DFT (PBEsol) gives ordered Al0.4In0.2Ga0.4As (Cm) (-2.4% biaxial strain in the (010) plane) a ΔE vs. the undeformed cell of 12.19 meV atom⁻¹ and an average of the two in-plane principal stresses (tension taken as positive) of -3.476 GPa.

r2SCAN meta-GGA predicts that Al5P2As3 (I-4m2) has a ρ of 3.194 g/cm³, a mean NN distance of 2.418 Å, a unit cell dimension a of 3.959 Å, a c of 27.97 Å and an avg. NN distance at the Al site (4 neighbors) of 2.424 Å.

r2SCAN meta-GGA gives tetragonal molybdenum digermanide (+4.5% shear strain between [001] and [100]) an average DOS within approximately ±0.2 eV of the Fermi level of 0.169 states/eV per atom, a mean carrier speed at the Fermi energy of 4.280 10⁵ m/s, a ΔE vs. the undeformed cell of 15.38 meV atom⁻¹ and a shear stress σs of 7.200 GPa.

DFT (PBEsol) gives Na4GaICl4 (C2/m) a transverse elastic wave velocity in the polycrystal of 2.011 km s⁻¹ and a Debye temperature ΘD from the average sound velocity of 228.2 K.